We ran HSE on an Y-for-Ge substitution in α-quartz germanium dioxide (charge +2, spin 3/2, about C1 symmetry, nucleus: Ge with 4 O at 1.74 to 1.79 Å, 1.79 Å from the atom with the most spin) (remark: a lower, rearranged state exists; a state with opposed spins is lower; the ground state is unsure) and found that its spin density integrated over the atom's Voronoi cell is -0.008 electrons, its l = 0 projected spin population in the atom's PAW sphere is -0.008 electrons, its PAW-sphere p spin population of the atom is -0.015 electrons and its atomic d spin population ρ<sub>d</sub> (PAW sphere) is 0.007 electrons. We ran DD-PBE0 on HSE06 geometries on Al on Ge's site next to S on Ge's site in diamond-cubic Ge (space group Fd-3m) (at the measured lattice, charge 0, spin 1/2, about C3v symmetry, nucleus: Ge with 4 Ge at 2.45 Å, 7.92 Å from the atom with the most spin, mean of 6 alike) (remark: the cell is far too small for this state; sensitive to the k-mesh) and found that its spin density integrated over the atom's Voronoi cell is 0.009 electrons.